Task: estimate the rev-vdW-DF2 result for adsorbed Si atom on Si-precovered Rh(211), precoverage 4.5 × 10¹⁴ cm⁻² (1.78 nm² cell).
Answer: shortest bond from adsorbate Si to surface Rh 2.43 Å and shortest bond from adsorbate Si to surface Si 2.69 Å